{"compound": "diffusion of Bi within the plane of the Σ3 (111)/[1-10] symmetric tilt GB of FCC Cu", "method": "RPBE", "remark": "the same calculation in r2SCAN missed its lab check", "segregation energy from the energetically most favorable site in bulk copper (negative if exothermic) [eV]": 0.03}
{"compound": "Zr diffusion along the coincidence-site-lattice interface between Cu(111) and N-terminated WC-structured TaN(0001)", "system": "matched at 4:3 surface cells, rotated by 30°, TaN strained by -0.6% and -0.6%", "method": "DFT (PBEsol)", "remark": "the same calculation in r2SCAN missed its lab check; an idealized interface", "segregation energy from the energetically most favorable site in bulk copper (negative if exothermic) [eV]": -3.01}
{"compound": "in-plane Ru diffusion at the Cu(111)/TiN(111) coincidence interface (Ti-terminated TiN)", "system": "matched at 4:3 surface cells, rotated by 30°, TiN strained by -2.4% and -2.4%", "method": "r2SCAN meta-GGA", "remark": "this method missed its lab check; an idealized interface; may depend on the cell's width", "segregation energy from the energetically most favorable site in bulk copper (negative if exothermic) [eV]": -1.01}
{"compound": "interfacial diffusion of Pd at the Cu(111)/Ru(0001) coincidence interface", "system": "matched at 13:12 surface cells, rotated by 16.1°, Ru strained by -2.7% and -2.7%", "method": "RPBE", "remark": "the same calculation in r2SCAN missed its lab check; an idealized interface", "segregation energy from the energetically most favorable site in bulk copper (negative if exothermic) [eV]": -0.02}
{"compound": "Zn transport along the coincidence interface of Cu(111) with SiO2(0001) (α-quartz, O-terminated)", "system": "matched at 4:1 surface cells, rotated by 0°, SiO2 strained by 2.8% and 2.8%", "method": "DFT (PBEsol)", "remark": "the same calculation in r2SCAN missed its lab check; an idealized interface", "segregation energy from the energetically most favorable site in bulk copper (negative if exothermic) [eV]": -0.52}